At the r²SCAN level, the (100) surface of MgHf2Pt2 (P4/mbm, tetragonal) (terminated by half a layer of Mg, with Pt beneath) shows a work function of 4.2 eV.

According to r2SCAN+rVV10, the (0001) surface of thallium antimony telluride (R-3m, rhombohedral) (terminated by half a layer of Tl, with Te beneath, from the bulk band edges) has an electron affinity of 3.5 eV.